## a single In adatom at a B step (with a triangular microfacet) of Pt(111)
transition-state theory on PBEsol results
remark: the same calculation in r2SCAN+rVV10 missed its lab check on barriers
hop frequency per pathway for crossing the descending step at 25 °C: 2.1e+08 s⁻¹
hop frequency per pathway for crossing the descending step at 100 °C: 1.2e+09 s⁻¹
hop frequency per pathway for crossing the descending step at 250 °C: 8.4e+09 s⁻¹
hop frequency per pathway for crossing the descending step at 400 °C: 2.5e+10 s⁻¹

## a single Cu adatom at an A step (with a square microfacet) of Pd(111)
transition-state theory on r²SCAN+rVV10 with PBEsol's prefactor results
remark: this method missed its lab check on barriers; the slab's magnetism may be an artefact
hop frequency per pathway for crossing the descending step at 25 °C: 1300 s⁻¹
hop frequency per pathway for crossing the descending step at 100 °C: 94000 s⁻¹
hop frequency per pathway for crossing the descending step at 250 °C: 1.3e+07 s⁻¹
hop frequency per pathway for crossing the descending step at 400 °C: 1.9e+08 s⁻¹

## single Bi atom adsorbed at the B step edge (triangular microfacet) of Ti(0001)
transition-state theory on RPBE with PBEsol's prefactor results
remark: the same calculation in r2SCAN+rVV10 missed its lab check on barriers
hop frequency per pathway for crossing the descending step at 25 °C: 0.11 s⁻¹
hop frequency per pathway for crossing the descending step at 100 °C: 43 s⁻¹
hop frequency per pathway for crossing the descending step at 250 °C: 38000 s⁻¹
hop frequency per pathway for crossing the descending step at 400 °C: 1.6e+06 s⁻¹